Calculated properties

At the HSE06 hybrid DFT level, the (001) surface of C14H14MnN2O5S2 in C2/c (ending in H (out of CHS) over half a plane of H, CS (out of CHS), H, C, 2 C, O, CH, C, HO, C, N, H, H, MnO, H, H, N, C, HO, C, CH, O, 2 C, C, H and CHS, from the bulk band edges) shows an IP of 5.2 eV. At the DD-RSH-CAM level, In on Sn's site in CaSn2F6 in P-1 (site 2i at 0.49 0.24 0.13) shows a charge-state transition level (+1/0) referenced to the VBM of 2.54 eV, a charge-state transition level (+1/0) under the CBM of 3.12 eV, a charge-state transition level (0/-1) referenced to the VBM of 2.76 eV and a charge-state transition level (0/-1) under the CBM of 2.90 eV.